First-principles data

With r²SCAN, we obtain for a zirconium dopant on a niobium site in NbSi2 (space group P3112, #151) (substituted fraction x = 1/9) a lattice constant a of 4.814 Å, a lattice constant c of 6.613 Å, a mean distance from the doped site to its 10 nearest neighbours of 2.753 Å and a change in volume per atom of 1.396 %.

Calculations on a sodium dopant on a lead site (site 4 of 4) in Pb7STe6 (space group C2/m, #12) (substituted fraction x = 1/21) with SCAN+rVV10 yield a theoretical widest gap near the Fermi level of 0.921 eV and a theoretical gap between filled and empty levels of 0.000 eV.

With PBEsol, we obtain for a (100) film of Fe2O3 (approximately 10 Å thick, with Al on the outermost Fe sites) a work function of 4.43 eV.

Calculations on Mg4YPt2 (space group P42/mnm, #136) with HSE06 yield a density of states within about 0.4 eV of the Fermi level of 0.442 states/eV per atom.

With MS0, we obtain for IrNi2Ge (space group P4/mmm, #123) a density of states within about 0.4 eV of the Fermi level of 0.703 states/eV per atom.

With HSE06, we obtain for K2GeSe3 (space group P-1, #2) a theoretical widest gap near the Fermi level of 2.781 eV and a theoretical gap between filled and empty levels of 2.781 eV.

Calculations on AlB2SbAs2 (space group Cm, #8) with PBEsol yield a bulk modulus of 99 GPa.

Calculations on the (010) surface of Pd4CuSn (space group C2/m) (4.3 Å film) with AM05 (remark: doubtful) yield a density of states within about 0.2 eV of the Fermi level of 0.593 states/eV per atom.